First-principles data

Calculations on the reactant complex of the gas-phase abstraction Rh(cod)Cp + F → Rh(cyclo[CH2CH2CHCHCH2CHCHCH])Cp + HF (doublet; cod: 1,5-cyclooctadiene) with r2SCAN-D4//ωB97X-D3(BJ) (remark: not checked against measurements) yield an enthalpy at 298 K with respect to the infinitely separated reactants of -218.6 kJ mol⁻¹.
Calculations on the product complex of the gas-phase ligand exchange Ta((CH3)3CN)(N(CH3)2)3 + SiH2Cl2 → Ta((CH3)3CN)(N(CH3)2)2Cl + SiH2ClN(CH3)2 (multiplicity: singlet) with r2SCAN-D4//ωB97X-D3(BJ) (remark: not checked against measurements) yield an enthalpy at 298 K with respect to the infinitely separated reactants of -129.2 kJ mol⁻¹.
Calculations on the reactant complex of the gas-phase reaction Si(OCH3)3(CH2CH2CH3) + SiCl(OSiH3)3 → SiCl(OCH3)2(CH2CH2CH3) + Si(OCH3)(OSiH3)3 (singlet; second reactant: a molecular model of a chloride; surface modeled: silica) with PBE0-D3(BJ)//ωB97X-D3(BJ) (remark: not checked against measurements) yield an enthalpy at 298 K with respect to the infinitely separated reactants of -35.5 kJ mol⁻¹.
Calculations on the pre-reaction complex of the gas-phase ligand exchange WO(CH<sub>3</sub>)<sub>3</sub>F + Al(CH<sub>3</sub>)<sub>3</sub> → WO(CH<sub>3</sub>)<sub>4</sub> + Al(CH<sub>3</sub>)<sub>2</sub>F (multiplicity: singlet) with r2SCAN-D4//ωB97X-D3(BJ) (remark: not checked against measurements) yield an enthalpy at 298 K with respect to the infinitely separated reactants of -80.8 kJ mol⁻¹.
With PBE0-D3(BJ)//ωB97X-D3(BJ), we obtain for the product complex of the gas-phase protolysis TaCp(CO)4 + HBr → TaBr(CO)4 + CpH (multiplicity: singlet) (remark: not checked against measurements) an enthalpy at 298 K with respect to the infinitely separated reactants of 52.2 kJ mol⁻¹.
Calculations on the reactant complex of the gas-phase protolysis ScCp2Cl + CH3OH → Sc(CH3O)CpCl + CpH (multiplicity: singlet) with ωB97M-V//ωB97X-D3(BJ) (remark: not checked against measurements) yield an enthalpy at 298 K with respect to the infinitely separated reactants of -80.7 kJ mol⁻¹.
With PW6B95-D3(BJ)//ωB97X-D3(BJ), we obtain for the complex of TaHF<sub>4</sub> with GeH<sub>3</sub>F formed when TaF<sub>5</sub> and GeH<sub>4</sub> exchange ligands in the gas phase (multiplicity: singlet) (remark: not checked against measurements) an enthalpy at 298 K with respect to the infinitely separated reactants of 68.1 kJ mol⁻¹.
Calculations on the pre-reaction complex of the gas-phase ligand exchange TaHBr<sub>4</sub> + AlH<sub>3</sub> → TaH<sub>2</sub>Br<sub>3</sub> + AlH<sub>2</sub>Br (multiplicity: singlet) with PBE0-D3(BJ)//ωB97X-D3(BJ) (remark: not checked against measurements) yield an enthalpy at 298 K with respect to the infinitely separated reactants of -129.3 kJ mol⁻¹.
With PW6B95-D3(BJ)//ωB97X-D3(BJ), we obtain for the reactant complex of the gas-phase abstraction Ru(chd)(CO)3 + F → Ru(cyclo[CH2CHCHCHCHCH])(CO)3 + HF (doublet; chd: 1,3-cyclohexadiene) (remark: not checked against measurements) an enthalpy at 298 K with respect to the infinitely separated reactants of -222.9 kJ mol⁻¹.
With PBE0-D3(BJ)//ωB97X-D3(BJ), we obtain for a gas-phase ligand-exchange intermediate (reactants RuF5 + Al(CH3)2Cl, products RuClF4 + Al(CH3)2F) (quartet, with both the old and the new bonds) (remark: not checked against measurements) an enthalpy at 298 K with respect to the infinitely separated reactants of -211.9 kJ mol⁻¹.
With PBE0-D3(BJ)//ωB97X-D3(BJ), we obtain for the reactant-side complex in the gas-phase protolytic ligand exchange RhCl3 + CH3C(O)OH → Rh(CH3C(O)O)Cl2 + HCl (calculated as a singlet) (remark: not checked against measurements; a ground state's spin is unsure) an enthalpy at 298 K with respect to the infinitely separated reactants of -118.0 kJ mol⁻¹.
Calculations on the product complex (PC) for the abstraction Si(OCH<sub>3</sub>)<sub>4</sub>(g) + O(g) → Si(OCH<sub>2</sub>)(OCH<sub>3</sub>)<sub>3</sub>(g) + OH(g) (total spin 1) with PW6B95-D3(BJ)//ωB97X-D3(BJ) (remark: not checked against measurements) yield an enthalpy at 298 K with respect to the infinitely separated reactants of -43.3 kJ mol⁻¹.
Calculations on an intermediate of the gas-phase addition MoO2(acac)2 + BH3 → MoH(O)(BH2O)(acac)2 (singlet, with both the old and the new bonds; acac: acetylacetonate) with PBE0-D3(BJ)//ωB97X-D3(BJ) (remark: not checked against measurements) yield an enthalpy at 298 K with respect to the infinitely separated reactants of -96.8 kJ mol⁻¹.
Calculations on the pre-reaction complex of the gas-phase insertion MoOCl<sub>3</sub> + SiF<sub>2</sub> → MoO(SiClF<sub>2</sub>)Cl<sub>2</sub> (calculated as a doublet) with PBE0-D3(BJ)//ωB97X-D3(BJ) (remark: not checked against measurements) yield an enthalpy at 298 K with respect to the infinitely separated reactants of -48.7 kJ mol⁻¹.
With ωB97M-V//ωB97X-D3(BJ), we obtain for the product complex of the gas-phase ligand exchange Cu(iPr-amd) + BCl3 → CuCl + BCl2N(C(CH3)(NCH(CH3)2))(CH(CH3)2) (singlet; iPr-amd: N,N'-diisopropylacetamidinate) (remark: not checked against measurements) an enthalpy at 298 K with respect to the infinitely separated reactants of -288.7 kJ mol⁻¹.
Calculations on the entrance-channel complex of the gas-phase Ta(CH<sub>3</sub>)<sub>3</sub>Cl<sub>2</sub> + HCOOH → Ta(HCOO)(CH<sub>3</sub>)<sub>3</sub>Cl + HCl protolysis (multiplicity: singlet) with PBE0-D3(BJ)//ωB97X-D3(BJ) (remark: not checked against measurements) yield an enthalpy at 298 K with respect to the infinitely separated reactants of -32.7 kJ mol⁻¹.
Calculations on an intermediate species in the vapor-phase oxidative addition RhH(PF<sub>3</sub>)<sub>3</sub> + H<sub>2</sub> → RhH<sub>3</sub>(PF<sub>3</sub>)<sub>3</sub> (singlet state, old and new bonds both present) with PBE0-D3(BJ)//ωB97X-D3(BJ) (remark: not checked against measurements) yield an enthalpy at 298 K with respect to the infinitely separated reactants of -37.4 kJ mol⁻¹.
With ωB97M-V//ωB97X-D3(BJ), we obtain for an intermediate of the gas-phase ligand exchange Ti(CH3CH(CH3)O)4 + BH3 → TiH(CH3CH(CH3)O)3 + BH2OCH(CH3)2 (singlet, with both the old and the new bonds) (remark: not checked against measurements) an enthalpy at 298 K with respect to the infinitely separated reactants of -119.5 kJ mol⁻¹.
Calculations on the entrance-channel complex of the gas-phase MoO(NH<sub>2</sub>)<sub>2</sub>Cl<sub>2</sub> + NH<sub>3</sub> → MoO(NH<sub>2</sub>)<sub>3</sub>Cl + HCl protolysis (multiplicity: singlet) with PBE0-D3(BJ)//ωB97X-D3(BJ) (remark: not checked against measurements) yield an enthalpy at 298 K with respect to the infinitely separated reactants of -63.4 kJ mol⁻¹.
With ωB97M-V//ωB97X-D3(BJ), we obtain for the pre-reaction complex of the gas-phase ligand exchange TiHI<sub>3</sub> + AlH<sub>3</sub> → TiH<sub>2</sub>I<sub>2</sub> + AlH<sub>2</sub>I (multiplicity: singlet) (remark: not checked against measurements) an enthalpy at 298 K with respect to the infinitely separated reactants of -129.5 kJ mol⁻¹.
With PBE0-D3(BJ)//ωB97X-D3(BJ), we obtain for the reactant complex of the gas-phase ligand exchange MoCp2Cl2 + Al(CH3)3 → Mo(CH3)Cp2Cl + Al(CH3)2Cl (multiplicity: singlet) (remark: not checked against measurements; spin-contaminated) an enthalpy at 298 K with respect to the infinitely separated reactants of -87.1 kJ mol⁻¹.
Calculations on the post-reaction complex for the gas-phase ligand metathesis RuF5 + BCl3 → RuClF4 + BCl2F (spin-3/2 state) with PBE0-D3(BJ)//ωB97X-D3(BJ) (remark: not checked against measurements) yield an enthalpy at 298 K with respect to the infinitely separated reactants of -123.3 kJ mol⁻¹.
With PBE0-D3(BJ)//ωB97X-D3(BJ), we obtain for the complex of Mo(CH<sub>3</sub>)F<sub>5</sub> with Ga(CH<sub>3</sub>)<sub>2</sub>F formed when MoF<sub>6</sub> and Ga(CH<sub>3</sub>)<sub>3</sub> exchange ligands in the gas phase (multiplicity: singlet) (remark: not checked against measurements) an enthalpy at 298 K with respect to the infinitely separated reactants of -102.0 kJ mol⁻¹.
Calculations on the entrance-channel complex of the gas-phase SnCl<sub>2</sub> + PH<sub>3</sub> → Sn(PH<sub>2</sub>)Cl + HCl protolysis (multiplicity: singlet) with ωB97M-V//ωB97X-D3(BJ) (remark: not checked against measurements) yield an enthalpy at 298 K with respect to the infinitely separated reactants of -39.4 kJ mol⁻¹.
Calculations on the product complex of the gas-phase silylation Co(Me-amd)2 + Si2H6 → Co(Me-amd)(SiH3) + SiH3N(C(CH3)(NCH3))(CH3) (quartet; Me-amd: N,N'-dimethylacetamidinate) with r2SCAN-D4//ωB97X-D3(BJ) (remark: not checked against measurements) yield an enthalpy at 298 K with respect to the infinitely separated reactants of -34.4 kJ mol⁻¹.
With r2SCAN-D4//ωB97X-D3(BJ), we obtain for the product complex of the gas-phase reaction Al(CH3CH(CH3)O)(CH3)2 + Si(NH2)(OSiH3)3 → Al(CH3CH(CH3)O)(CH3)(NH2) + Si(CH3)(OSiH3)3 (singlet; second reactant: a molecular model of an amino group on oxide; surface modeled: silicon oxynitride) (remark: not checked against measurements) an enthalpy at 298 K with respect to the infinitely separated reactants of -126.5 kJ mol⁻¹.
With r2SCAN-D4//ωB97X-D3(BJ), we obtain for an intermediate in the gas-phase ligand-exchange reaction MoO<sub>2</sub>I<sub>2</sub> + TiCl<sub>4</sub> → MoO<sub>2</sub>ClI + TiCl<sub>3</sub>I (singlet state, old and new bonds both present) (remark: not checked against measurements) an enthalpy at 298 K with respect to the infinitely separated reactants of 38.7 kJ mol⁻¹.
With ωB97M-V//ωB97X-D3(BJ), we obtain for the pre-reaction complex of the gas-phase ligand exchange WH<sub>2</sub>Br<sub>3</sub> + SiH<sub>4</sub> → WH<sub>3</sub>Br<sub>2</sub> + SiH<sub>3</sub>Br (calculated as a doublet) (remark: not checked against measurements; strong spin-orbit coupling is left out) an enthalpy at 298 K with respect to the infinitely separated reactants of -14.3 kJ mol⁻¹.
Calculations on the reactant complex of the gas-phase ligand exchange In(C2H5)2(CH3) + Zn(C2H5)2 → In(C2H5)3 + Zn(C2H5)(CH3) (singlet) with PW6B95-D3(BJ)//ωB97X-D3(BJ) (remark: not checked against measurements) yield an enthalpy at 298 K with respect to the infinitely separated reactants of -31.9 kJ mol⁻¹.
Calculations on the reactant complex of the gas-phase abstraction RhH(CO)4 + NH2 → Rh(CO)4 + NH3 (doublet) with ωB97M-V//ωB97X-D3(BJ) (remark: not checked against measurements) yield an enthalpy at 298 K with respect to the infinitely separated reactants of -7.0 kJ mol⁻¹.
Calculations on the entrance-channel complex of the gas-phase InCl<sub>3</sub> + HBr → InBrCl<sub>2</sub> + HCl protolysis (multiplicity: singlet) with PBE0-D3(BJ)//ωB97X-D3(BJ) (remark: not checked against measurements) yield an enthalpy at 298 K with respect to the infinitely separated reactants of -33.3 kJ mol⁻¹.
With ωB97M-V//ωB97X-D3(BJ), we obtain for the reactant complex of the gas-phase reaction Hf(CH3O)(MeCp)2(CH3) + HOSiH2OSiH2OH → Hf(OSiH2OSiH2OH)(CH3O)(MeCp)2 + CH4 (singlet; path: direct proton transfer from the second OH; second reactant: a molecular model of a pair of neighbouring silanols; surface modeled: silica) (remark: not checked against measurements) an enthalpy at 298 K with respect to the infinitely separated reactants of -57.9 kJ mol⁻¹.